{"compound": "Nb₂Co₃Si Laves phase", "method": "r2SCAN meta-GGA", "remark": "the magnetic order is undecided", "max. atomic moment [μB]": 0.64, "saturation magnetic polarisation Js [T]": 0.00, "unsigned degree of spin polarisation at EF [%]": 0.00, "ferromagnetic stabilization energy relative to the lowest competing magnetic order [meV per magnetic atom]": -3}
{"compound": "NbNi₅Cu₂", "space_group": "I4/mmm", "method": "r2SCAN meta-GGA", "max. atomic moment [μB]": 0.49, "saturation magnetic polarisation Js [T]": 0.10, "unsigned degree of spin polarisation at EF [%]": 33, "ferromagnetic stabilization energy relative to the lowest competing magnetic order [meV per magnetic atom]": 5}
{"compound": "FeTi3S6", "space_group": "P-31c", "method": "r2SCAN meta-GGA", "max. atomic moment [μB]": 3.38, "saturation magnetic polarisation Js [T]": 0.00, "unsigned degree of spin polarisation at EF [%]": 0.00, "ferromagnetic stabilization energy relative to the lowest competing magnetic order [meV per magnetic atom]": -14, "observed": "FeTi3S6 (phase not stated): saturation moment per atom 0.21 μB (saturation moment, per intercalated metal atom)"}
{"compound": "SrCaCrNbO₆", "space_group": "Pc", "method": "r²SCAN+U", "max. atomic moment [μB]": 2.38, "saturation magnetic polarisation Js [T]": 0.00, "ferromagnetic stabilization energy relative to the lowest competing magnetic order [meV per magnetic atom]": -17}
{"compound": "MnGa2", "space_group": "P4/mmm", "method": "r2SCAN meta-GGA", "max. atomic moment [μB]": 2.53, "saturation magnetic polarisation Js [T]": 0.00, "unsigned degree of spin polarisation at EF [%]": 0.00, "ferromagnetic stabilization energy relative to the lowest competing magnetic order [meV per magnetic atom]": -30}
{"compound": "Ba₃V₂O₇", "space_group": "I4/mmm", "method": "r2SCAN meta-GGA", "remark": "the magnetic order is undecided", "max. atomic moment [μB]": 0.83, "saturation magnetic polarisation Js [T]": 0.14, "ferromagnetic stabilization energy relative to the lowest competing magnetic order [meV per magnetic atom]": 0.0}
{"compound": "Rb₂NaMnF₆", "space_group": "I4/mmm", "method": "r²SCAN+U", "remark": "the magnetic order is undecided", "max. atomic moment [μB]": 3.30, "saturation magnetic polarisation Js [T]": 0.31, "ferromagnetic stabilization energy relative to the lowest competing magnetic order [meV per magnetic atom]": 0.0}
{"compound": "YTaGe", "space_group": "P4/nmm", "method": "GGA-PBEsol", "max. atomic moment [μB]": 0.17, "saturation magnetic polarisation Js [T]": 0.10, "unsigned degree of spin polarisation at EF [%]": 10, "ferromagnetic stabilization energy relative to the lowest competing magnetic order [meV per magnetic atom]": 5}